Computed values

| Compound | Symmetry | Theory | Result |
|---|---|---|---|
| Zr3Ag2Al7 | R-3m | r²SCAN | electronic DOS at the Fermi energy 0.32 per eV per atom |
| Co3Ru | P63/mmc | r²SCAN | electronic DOS at the Fermi energy 1.08 per eV per atom |
| CsHgScI6 | C2 | r²SCAN+rVV10 | average Bader volume of Cs 41.5 Å3; average Bader volume of Hg 25.4 Å3; average Bader volume of Sc 11.6 Å3; average Bader volume of I 52.5 Å3 |
| CaCr6S8 | R-3 | r²SCAN | volume dependence of the magnetic moment, ∂ln m/∂ln V 0.52; bulk modulus 53.9 GPa |